First-principles data

RuO3 adsorbed on Ru(10-11) by RPBE//rev-vdW-DF2 (remark: the same calculation in rev-vdW-DF2 missed its lab check on binding energies) => harmonic free energy of adsorption at 10 Pa and 200 °C -2.52 eV, harmonic free energy of adsorption at 10 Pa and 300 °C -2.23 eV, harmonic free energy of adsorption at 10 Pa and 400 °C -1.94 eV
bare monoclinic HfO2(001), C atom (bonded to 3 H and C) of intact adsorbed acetic acid, coverage 0.95 per nm² by PBEsol ΔSCF on r2SCAN+rVV10 geometries (remark: not checked against measurements; the surface is metastable, as it has a lower form; at best metastable, as a reacted form is lower; a bond of the surface opens) => BE(C 1s) − BE(C 1s, C bonded to 3 H and C in AcOH gas) -1.10 eV
β-Si3N4(0001) with 6.0 NH2 and 6.0 NH per nm², band of the rock of NH2 bonded to Mo (one mode per cell) at the reacting site after the step N-MoF5* + NH3 → N-MoF4(NH2)* + HF (earlier: MoF6 binds at N-H and loses F as HF; one surface proton had also moved), 1.5 nm² cell by r2SCAN+rVV10 (remark: not checked against measurements; the product may have lower forms) => infrared intensity per cell for polarization perpendicular to the surface 14 km/mol
gaseous PdF4, name: palladium tetrafluoride by ωB97X-D3(BJ) => Hirshfeld charge on Pd 1.08 e, Hirshfeld charge q(F) per atom -0.27 e, net Hirshfeld spin population at the Pd site 1.07, per-atom F Hirshfeld spin population 0.23
body-centered cubic V by PBEsol + Boltzmann transport with electron-phonon scattering (remark: the mean free path is too short for Boltzmann transport to be reliable) => phonon contribution to the electrical resistivity at 295 K 23.0 micro-ohm cm, λ_mfp at 295 K, from ρλ/ρe-ph 1.46 nm
XeF2 adsorbed on fluorinated wurtzite ZnO(10-10), with 11.9 F per nm², coverage 0.75 per nm², intact by ωB97M-V//r2SCAN+rVV10 (remark: not checked against measurements; the surface is metastable, as it has a lower form; at best metastable, as a reacted form is lower in r2SCAN+rVV10) => ΔE_ads (negative means binding) -0.77 eV
inward diffusion of S at the Al-terminated θ-CuAl2(001) surface, 1.4 S atoms/nm², from its most stable site on the surface to that 2.15 to 5 Å deep by BEEF-vdW on rescaled rev-vdW-DF2 geometries (remark: not checked against measurements) => overall ΔE‡ (no ZPE correction) 3.67 eV
an isolated pair of neutral Ir and Pt atoms, lowest electronic state found, head-on collision, by centre-of-mass energy by scalar-relativistic MP2 (remark: not checked against measurements; lacks spin-orbit coupling, which matters here; far from CCSD(T), as second order isn't enough) => turning-point distance for a collision energy of 3 eV 1.755 Å, turning-point distance for a collision energy of 10 eV 1.640 Å
hydroxyl-terminated MgO(111) with 13.1 bridging OH groups per square nanometer, surface Mg atom (bonded to 5 O, and to F of the adsorbate; 1.1 Å below the adsorbate-free surface's top heavy atom; one of 3 alike) beside reacted HF (split into F (on Mg) and H2O (with OH from the slab, with no bond to the surface)), coverage 1.09 per nm² by PBEsol ΔSCF on r2SCAN+rVV10 geometries (remark: its lab check passed, but had no case like this; other products may be lower) => Mg 2p3/2 binding energy shift relative to the substrate peak 0.29 eV
W on In's site with added H near the interface of amorphous Al2O3 on amorphous In3GaZn2O8, 0.3 Å into the amorphous In3GaZn2O8 from interface 1 by hybrid DFT (HSE06) (remark: one site in one model) => total spin magnetic moment (q = +3) 1 μ_B, Hirshfeld spin moment of the W atom carrying the most spin, charge state +3 0.78 μ_B
gas-phase electron-impact dissociative ionization SiH2(OH)2 + e⁻ → OH⁺ + SiH2(OH) + 2e⁻ by B2GP-PLYP-D3(BJ)//ωB97X-D3(BJ) (remark: not checked against measurements) => thermodynamic threshold energy at 0 K 18.49 eV
N_O in amorphous In-Ga oxide (In:Ga = 1:5), at an O site originally bonded to Ga at 1.87 Å, Ga at 1.94 Å, In at 2.16 Å, Fermi level at the conduction band minimum, against ½N2 and ½O2 by HISS (remark: a learned potential made the glass; not checked against measurements, and a related check on crystals missed; one site in one model) => E^f (q = -1) 2.60 eV
free-standing (100) slab of tetragonal (P42/nmc) ZrO2 with 8 cation layers, indexed on a 3.6 × 3.6 × 5.2 Å cell, with 1 NH3 taken up on each face per 37 Å² cell by r2SCAN+rVV10 (remark: not checked against measurements) => bulk energy of the parent phase with respect to monoclinic P21/c bulk 60.9 meV per cation
reaction Co(Me-amd)2* → Co(Me-amd)* + Me-amd* on Al/Co-terminated CoAl(110), Me-amd: N,N'-dimethylacetamidinate by rev-vdW-DF2 (remark: this method missed its lab check; DFT didn't follow the whole path) => forward activation barrier from the adsorbed reactant 0.42 eV, ETS − E(gas-phase reactant) -3.27 eV
hydroxylated α-Al2O3(0001) with a bridging OH density of 15.3 nm⁻², gain peak (mostly the antisymmetric C-H stretch of CH3 bonded to O) in the infrared difference spectrum (after less before, reacting groups only, field normal to the surface, 20 cm-1 line width) of the step O-H* + Hf(OMe)4 → O-Hf(OMe)3* + MeOH, 1.4 nm² cell by r2SCAN+rVV10 (remark: not checked against measurements; the product may have lower forms) => increase in IIR per cell, reported as one line of the same peak amplitude 91 km/mol
gas-to-solid reaction forming one TiSi2(s) from TiBr4(g) and 4/3 Si3H8(g), with 2 SiBr2(g) and 16/3 H2(g) as by-products by ωB97M-V with measured sublimation enthalpies and rev-vdW-DF2's formation energy of the solid (remark: this method missed its lab check) => reaction enthalpy at 298 K 1.01 eV
single Ti atom on freestanding 1H-phase MoS2 monolayer with both S atoms removed from each of two neighbouring columns by rev-vdW-DF2 on r2SCAN+rVV10 geometries (remark: not checked against measurements; leaving the opening costs more) => energy barrier for passing through the monolayer from the landing site 1.90 eV
wurtzite Al0.67Sc0.33N with Lu on 4.17% of the cation sites, stress-free, one quasi-random Al30Sc16Lu2N48 cell, single domain by DFT (r2SCAN) (remark: the same calculation in r2SCAN+rVV10 missed its lab check) => d33 piezoelectric coefficient 24.1 pm/V, d31 piezoelectric coefficient -8.7 pm/V, d15 piezoelectric coefficient -2.1 pm/V, d33,f with in-plane substrate clamping, along c 12.65 pm/V
Br in place of one Al atom in the top plane of the Al-terminated Al3Ti(110) surface, Br relaxes off the site by BEEF-vdW on rescaled rev-vdW-DF2 geometries (remark: the same calculation in rev-vdW-DF2 missed its lab check on pure metals) => formation energy of substitutional Br on the Al site relative to HBr(g) − 1/2 H2(g) and Al(s) -0.52 eV, segregation energy relative to the equivalent site 5.4 Å below the surface (negative if this site is favored) -2.83 eV
gas-phase reaction Zr(MeCp)(NH2)3 → Zr(MeCp)(NH2)2 + NH2 by a collision-limit estimate on r2SCAN-D4//PBE0-D3(BJ) (remark: not checked against measurements) => upper-bound log10 k(p→∞) at 200 °C, with k in s⁻¹ -23.0, upper-bound log10 k(p→∞) at 300 °C, with k in s⁻¹ -15.7, upper-bound log10 k(p→∞) at 400 °C, with k in s⁻¹ -10.7
Ti-doped m-Hf0.5Zr0.5O2 (P21/c), 12.5 cat% Ti, stress-free, one quasi-random Hf14Zr14Ti4O64 cell by r2SCAN+rVV10 => effective coordination number of Ti 6.0, average bond length of Ti 2.017 Å, effective coordination number of Hf 6.8, average bond length of Hf 2.124 Å, effective coordination number of Zr 6.7, average bond length of Zr 2.134 Å
methylated amorphous SiO2 as a model for SiOCH, with 2.8 Si–CH3 nm⁻² and 1.4 OH nm⁻², reaction O-H* + SiMe2Cl2 → O-SiMe2Cl* + HCl (SiMe2Cl2 = dichlorodimethylsilane), 1.45 nm² cell, gas at 10 Pa by transition-state theory on HSE06-D3(BJ)//r2SCAN+rVV10 (remark: r2SCAN+rVV10 missed its lab check on sticking probabilities; one patch of a glass that a learned potential made; the slab may have a lower form) => activation energy for reaction out of the adsorbed state from the Arrhenius equation at 250 °C 1.16 eV, lg(k/s⁻¹) for the reaction starting from the adsorbed state, 250 °C 0.5, log10 of the back-reaction rate constant in s⁻¹ at 250 °C -1.3, log10 of the reaction probability per impingement at T = 250 °C -10.1
CH3CH2C adsorbed on Al-terminated Al3Ta(110) by rev-vdW-DF2 => total net Bader charge summed over the adsorbate atoms -1.77 e, work function change upon adsorption at one adsorbate per 1.4 nm² 0.03 eV, largest harmonic frequency of the adsorbed species 2996 cm⁻¹
CuO(111) at zero adsorbate coverage, reaction Cu* + Hhfac(g) → Cu(hfac)* + H* (on O) at a top Cu atom (originally bonded to 3 O), 1.39 nm² cell by HSE06-D3(BJ)//r2SCAN+rVV10 (remark: not checked against measurements; r2SCAN+rVV10 distorts this crystal's cell) => reaction energy of the ligand uptake step -2.31 eV